With GW (G0W0 from HSE06), we obtain for Ba6HfO8 (Fm-3m) a theoretical widest gap near the Fermi level of 3.837 eV and a theoretical gap between filled and empty levels of 3.837 eV.
Calculations on In substituting for Au in Y5Au2Sb (I4/mcm) (1 in 8) with r²SCAN+SOC yield a density of states within about 0.4 eV of the Fermi level of 0.709 states/eV per atom.
Calculations on the (110) surface plane of intermetallic HfCrFeAl (No. 216) (6.5 Å thick) with GGA-PBEsol yield a largest spin moment on one atom of 2.920 μB.
With r²SCAN, we obtain for a neutral Ge vacancy (site 2 of 2) in Ti2Pt2GeSi (R3m) (48-atom cell) a mean outward shift of the defect site's first shell of neighbours of 0.026 Å and a largest shift of a host atom of 0.036 Å.
Calculations on NbTi₃C₂N₂ (No. 160) with GGA-PBEsol yield a density of states within about 0.4 eV of the Fermi level of 0.362 states/eV per atom.
Calculations on the (100) surface plane of intermetallic YTaAl (No. 129) (8.1 Å thick) with HSE yield a work function of 3.5 eV.
With r²SCAN, we obtain for Sn_Nb in NbS (niobium sulfide) (No. 156) (site fraction 1/18) a lattice constant a of 3.320 Å, a lattice constant c of 3.356 Å, a mean distance from the doped site to its 6 nearest neighbours of 2.666 Å and a change in volume per atom of 2.483 %.
Calculations on neutral v_Sb (site 2 of 4) in SnGeSb₄Te₈ (No. 6) (28 atoms per supercell) with r²SCAN+rVV10 yield a mean outward shift of the defect site's first shell of neighbours of -0.053 Å and a largest shift of a host atom of 0.424 Å.
With GGA-PBEsol, we obtain for the (001) surface of BaPdSn (P213) (10.6 Å film) a surface energy of 0.8 J/m2.
Calculations on Ca2Cu2Si (C2/c) with r²SCAN+D3(BJ) yield a density of states within about 0.2 eV of the Fermi level of 0.302 states/eV per atom.
With DFT-LDA, we obtain for AsSe (Fm-3m) a density of states within about 0.4 eV of the Fermi level of 0.570 states/eV per atom.
With GGA-PBEsol, we obtain for Mg_Ti in Ti₂InN (titanium indium nitride) (No. 194) (site fraction 1/16) a density of states within about 0.4 eV of the Fermi level of 0.507 states/eV per atom.